compound & space group & system & method & remark & result \\
\hline
GeSn4S7Se3 & P3m1 & - & DFT (r2SCAN) & doubtful: it includes the strain energy of another functional's geometry & energy of formation -0.41 eV/atom \\
Ba$_3$SrMg$_2$Si$_4$O$_{14}$ & Cm, no. 8 & +1% uniaxial strain along [010] & PET-OMAD-S (machine-learned potential) & - & energy relative to the unstrained cell 0.532 meV/atom; uniaxial stress, positive in tension 1.176 GPa \\
NaBiSn$_2$O$_6$ & C2/m, no. 12 & - & DFT (r2SCAN) & - & mean electron mass 0.63 m_e \\
Sr$_2$Rh$_2$GeSi & P4mm, no. 99 & -2% biaxial strain in the (001) plane & DFT-LDA & - & theoretical band gap 0.00 eV \\
TaNbCo$_5$Ni & P4/mmm, no. 123 & - & DFT (r2SCAN) & - & volume 11.7 Å³/atom \\
CaCuPH & P6$_3$mc, no. 186 & - & WC & - & theoretical band gap 0.00 eV \\
CoNi$_4$Cu$_3$ & Cmm2, no. 35 & - & EAM (force field) & - & shear modulus (Hill average) 75.29 GPa; Young's modulus (Hill average) 194.8 GPa; Poisson's ratio (Hill average) 0.293; longitudinal speed of sound in a polycrystal 5.370 km/s; transverse speed of sound in a polycrystal 2.903 km/s; elastic Debye temperature 430.4 K \\
Au$_2$Ga & P6$_3$/mmc, no. 194 & - & DFT (r2SCAN) & - & density 14.99 g/cm³; mean distance to the nearest neighbour 2.705 Å; lattice constant a 4.578 Å; lattice constant c 5.658 Å; mean distance from the Ga site to its 11 nearest neighbours 2.870 Å \\
CsPbInCl$_6$ & P312, no. 149 & +1.5% biaxial strain in the (0001) plane & DFT (PBEsol) & - & theoretical band gap 3.35 eV \\
In$_5$GaN$_5$As & Cm, no. 8 & -1% biaxial strain in the (001) plane & PET-MAD-S 1.6 (machine-learned potential) & - & volume 16.3 Å³/atom \\
Pb2ZnSe2Te & I-4m2 & on the lattice of Cd2ZnSe2Te & DFT (PBEsol) & - & mean distance to the nearest neighbour 2.561 Å; mean distance from the Pb site to its 4 nearest neighbours 2.814 Å \\
Sc2InGaO6 & R3 & R3 order with 33% unlike pairs & MACE-MPA-0 (machine-learned potential) & - & energy of formation -2.68 eV/atom \\
TiV$_4$Mo & Cmmm, no. 65 & - & HISS & - & volume 13.9 Å³/atom \\
Sn$_3$SeTe$_2$ & I4/mmm, no. 139 & +1.5% uniaxial strain along [001] & DFT (r2SCAN) & - & volume 31.1 Å³/atom \\
Ag2CuAlTe4 & I-4 & - & PET-MAD-S 1.6 (machine-learned potential) & - & lowest optical phonon at the zone centre (negative if imaginary) 44.18 cm⁻¹ \\
Ga5AlN2As4 & Cm & +3% uniaxial strain along [001] & DFT (PBEsol) & - & density of states within about 0.4 eV of the Fermi level 0.047 states/eV per atom; energy relative to the unstrained cell 6.220 meV/atom; uniaxial stress, positive in tension 3.693 GPa \\